Calculated properties

Ce2I3Cl2 (C2/m) by r2SCAN+U => distance to the next valence band of its spin 0.87 eV
Cu3SnO4 (I-42m) by r2SCAN+U => resistivity times mean free path along worst axis 216 ×10⁻¹⁶ Ω m², spin polarisation of current -15 %
Fe2Ga (Pnma) by r2SCAN meta-GGA => elastic constant (C44) 97.1 GPa, elastic constant (C55) 21.9 GPa, elastic constant (C66) 105 GPa
Y11Ir4In9 (Cmmm) by r2SCAN meta-GGA => resistivity times mean free path along worst axis 63.9 ×10⁻¹⁶ Ω m²
Na4Cr2O8·3H2O (Fdd2) by r2SCAN meta-GGA => formation energy -1.67 eV/atom
CsPaAs2 (R-3m) by r2SCAN + spin-orbit coupling => r2SCAN gap with the coupling 1.21 eV
Ta3Mo2Ir (Cmmm) by r2SCAN meta-GGA => nearest neighbours (Ta–Mo) 2.74 Å, nearest neighbours (Ta–Ir) 2.77 Å
Sc2Zr3Sn4 (P21/c) by r2SCAN meta-GGA => states at the Fermi level per eV per atom of its element (Sc 3d) 0.87, states at the Fermi level per eV per atom of its element (Zr 4d) 1.06, states at the Fermi level per eV per atom of its element (Sn 5s) 0.007, states at the Fermi level per eV per atom of its element (Sn 5p) 0.099
Li4AgCu3F12 (Im-3) by r2SCAN+U => colour CIELAB (L*) 31, colour CIELAB (a*) -8, colour CIELAB (b*) 4, colour CIELAB (C*) 9
Cd3BeS4 (P-43m) by r2SCAN meta-GGA => distance to the next valence band 0.00 eV
CeZnB5O10 (P21/c) by r2SCAN+U => bulk modulus 160 GPa
Zn3Mn9O16 (P-4m2) by HSE06 hybrid DFT => computed least direct gap 2.77 eV